DFT results

Mg2SnTe3 [Immm]
functional: MACE-MPA-0+D3(BJ) (machine-learned potential)
enthalpy of formation: -0.64 eV per atom